Hg2SSe(11-20) (P3m1), 4.3 Å film by DFT (PBEsol) => electron affinity 4.08 eV